DFT results

La<sub>2</sub>GaN<sub>3</sub> in C2/c, #15, (10-1) slab by DFT (r2SCAN) → ionization potential 3.4 eV
Tb<sub>2</sub>SiO<sub>4</sub>Se in Pbcm, #57, (100) slab by DFT (r2SCAN) (remark: 4f levels left out) → ionization potential 5.6 eV
K<sub>2</sub>HfSe<sub>3</sub> in Cmc2<sub>1</sub>, #36, (100) slab by r²SCAN+rVV10 → ionization potential 4.0 eV
VSCl in C2/m, #12, (100) slab by r²SCAN+D4 → ionization potential 5.8 eV
ilmenite-type NiMnO<sub>3</sub>, (0001) slab by DFT (r2SCAN) → ionization potential 5.4 eV
monoclinic Gd<sub>2</sub>MoO<sub>6</sub>, (42-1) slab by r²SCAN+U → ionization potential 6.3 eV
AgCuZnSiTe<sub>4</sub> in Pc, #7, (010) slab by DFT (r2SCAN) → ionization potential 5.1 eV
Hf<sub>3</sub>SnO<sub>8</sub> in P-1, #2, (11-2) slab by DFT (r2SCAN) → ionization potential 6.8 eV
BaAl<sub>4</sub>Se<sub>7</sub> in Pmn2<sub>1</sub>, #31, (210) slab by DFT (r2SCAN) → ionization potential 5.3 eV
SbTeSe in C2/m, (20-1) surface by r²SCAN+D4 → ionization potential 4.6 eV
Tb(SeO<sub>3</sub>)F in P2<sub>1</sub>/m, #11, (100) slab by DFT (r2SCAN) (remark: 4f levels left out) → ionization potential 7.5 eV
BiInS2 in R-3m, (0001) surface by r²SCAN+rVV10 → ionization potential 4.6 eV